When Ge3HfO8 [C2/m] is calculated with r2SCAN, the E$_{form}$ is -2.31 eV/atom.
When paraelectric LiNbO$_3$ [R-3c] (biaxial ε$_∥$ = -1.5%, (0001) plane) is calculated with PBEsol, the strain perpendicular to the (0001) plane is 1.167 %.